DFT results

At the r2SCAN meta-GGA level, an O atom (bonded to 1 Ga and 3 Zn; 3.16 Å from the defect) at an O vacancy (charge 0; the missing O was bonded to 2 Ga and 1 Zn; nearest metals Ga at 1.6 Å, Zn at 1.7 Å, Ga at 2.8 Å, Zn at 3.0 Å and Ga at 3.2 Å) in amorphous gallium zinc oxide with an atomic Ga:Zn ratio of 1:1 (remark: such values missed their lab check; a learned potential made the glass; the sign means little, as η is near 1) shows a C_Q (e²qQ/h) of ¹⁷O of 3.33 MHz and an electric-field-gradient (EFG) asymmetry η of 0.92.
At the r2SCAN meta-GGA level, an O atom (of a hydroxyl; neighbours Zn at 1.97 Å (which has 4 O), Zn at 2.09 Å (4 O), Zn at 2.22 Å (5 O); H at 0.993 Å; 0.99 Å from the defect) at interstitial H (charge +1; as a hydroxyl; nearest metals Zn at 2.3 Å, Zn at 2.4 Å, Zn at 2.5 Å, Zn at 2.5 Å and Zn at 2.8 Å) in amorphous indium zinc oxide with an atomic In:Zn ratio of 1:5 (remark: such values missed their lab check; a learned potential made the glass) shows a C_Q (e²qQ/h) of ¹⁷O of -3.90 MHz and an electric-field-gradient (EFG) asymmetry η of 0.50.
At the r2SCAN meta-GGA level, an O atom (bonded to 1 In and 3 Zn; 3.63 Å from the defect) at an O vacancy (charge +2; the missing O was bonded to 1 Ga and 2 Zn; nearest metals Zn at 2.2 Å, Ga at 2.7 Å, Zn at 2.8 Å, Zn at 3.0 Å and Ga at 3.5 Å) in a-InGaZnO₄ model prepared by cooling at 3 K/ps (remark: such values missed their lab check; a learned potential made the glass; includes a lasting rearrangement of the glass) shows a C_Q (e²qQ/h) of ¹⁷O of 2.36 MHz and an electric-field-gradient (EFG) asymmetry η of 0.80.
At the r2SCAN meta-GGA level, an O atom (bonded to 1 In, 1 Ga and 2 Zn at 1.96 to 2.32 Å) in amorphous multicomponent oxide with In, Ga and Zn cations in a mole ratio of 3:2:1 (quenched sample no. 3, free of defects) (remark: such values missed their lab check; a learned potential made the glass) shows a C_Q (e²qQ/h) of ¹⁷O of -1.49 MHz and an electric-field-gradient (EFG) asymmetry η of 0.81.